Computed values

Compound, Space group, Theory, Result
Be₂YCsF₈, R32, r2SCAN meta-GGA, ⟨V_Bader⟩(Cs) 37.1 Å³; ⟨V_Bader⟩(Y) 12.9 Å³; ⟨V_Bader⟩(Be) 1.3 Å³; ⟨V_Bader⟩(F) 16.8 Å³
Ni₂WC₈N₈, I4/mcm, r2SCAN meta-GGA, effective mass of conduction electrons within the a–b plane 3.3 m_0; conduction-band effective mass along c 2.2 m_0
Ba3YZr2O9, P-3m1, HSE06 hybrid DFT, calculated band gap in one spin channel 5.57 eV
IrSc₃Ge₃, Pnma, r2SCAN meta-GGA, volume 18.0 Å3/atom
SnAu₂La, Fm3̄m, r2SCAN meta-GGA, "absorption cross section per particle volume (C_abs/V) for a small sphere immersed in water, 400 to 700 nm 26 μm²/μm³; absorption cross section per particle volume (C_abs/V) for a small sphere immersed in water, 700 to 1350 nm 3.2 μm²/μm³"
Li₂Mg₂MnFeP₄O₁₆, P1, r2SCAN+U, E_f -2.58 eV/atom
C7H7NO5, P21/c, r2SCAN + SOC, r2SCAN-calculated gap including spin-orbit effects 3.65 eV
PtRhNb₂, P4/mmm, r2SCAN meta-GGA, interband contribution to ε_2 at 0.5 eV 23; interband contribution to ε_2 at 0.75 eV 18; interband contribution to ε_2 at 1 eV 20; interband contribution to ε_2 at 1.25 eV 24; interband contribution to ε_2 at 1.5 eV 32; interband contribution to ε_2 at 2 eV 36